Simulation summary

## CdCN2 (No. 166), ε_biax = -0.8% in the (0001) plane
vdW-DF-cx results
energy relative to the unstrained cell: 0.699 meV/atom
mean in-plane stress, positive in tension: -1.104 GPa

## MnCoNi2 (C2/m)
DFT-r2SCAN results
net magnetic moment: 1.61 μB per atom

## L12 TiAl3, [110] axis strained uniaxially by -2%
DFT-r2SCAN results
density: 3.503 g/cm³
mean distance to the nearest neighbour: 2.740 Å
shortest distance from Al to its first shell of neighbours: 2.740 Å
longest distance from Al to its first shell of neighbours: 2.804 Å
mean transverse strain: 0.413 %
experiment: unstrained TiAl3 (I4/mmm): density = 3.4 g/cm³

## CoCuAs (No. 216)
MS-B86bl results
volume: 13.7 Å³ per atom